DFT results

Formula	Space group	System	Functional	Remark	Total spin moment per cell [μB]	Largest local spin magnetic moment μ_spin [μB]
RbInBiH	R3m	neutral Bi vacancy, 32-atom cell	N12	doubtful	0.316	0.023
2H-SnS₂	P3̄m1	tin-site silver (Ag_Sn), 1 in 9	DFT (r2SCAN)	-	1	0.195